DFT results

* MoGeSi in I4mm, no. 107, (110) slab, d_slab = 4.6 Å: GGA-PBE WF 4.25 eV
* WSTe in R3m, no. 160, 2D form, 4L: DFT-LDA (remark: doubtful) WF 5.98 eV
* copper in Fm-3m, no. 225, (001) slab, d_slab = 16.3 Å: GGA-PBE WF 4.52 eV [observed: work function 4.6 eV (single crystal, (001) face)]
* WMoGeSi3 in Amm2, no. 38, (010) slab, d_slab = 6.9 Å: GGA-PBE WF 4.30 eV
* InN, (110) film, about 8 Å thick, with Al for the outermost In: GGA-PBEsol WF 5.01 eV
* γ-titanium aluminide in P4/mmm, no. 123, (110) slab, d_slab = 8.0 Å: GGA-PBE WF 4.05 eV
* InCu3O2 in P2, no. 3, (100) slab, d_slab = 9.1 Å: PBE+U WF 3.80 eV
* hexagonal molybdenum phosphide, (11-20) slab, d_slab = 11.3 Å: GGA-PBEsol WF 4.65 eV
* Bi2Sb2S3Te3, antimony-site lead (PbSb) (6-fold site) in a sheet, substituted fraction x = 1/4: revPBE (remark: doubtful) WF 5.96 eV
* Al2CS in R-3m, no. 166, (11-20) slab, d_slab = 4.8 Å: GGA-PBEsol WF 4.09 eV
* C14 Mg2Y in P6_3/mmc, no. 194, (10-10) slab, d_slab = 10.4 Å: r²SCAN WF 3.43 eV
* NbBi in I4_1md, no. 109, (110) slab, d_slab = 5.5 Å: AM05 WF 4.22 eV